{"compound": "Tl7InS4", "space_group": "P3m1", "method": "DFT (r2SCAN)", "CBM effective mass [m_e]": 0.24}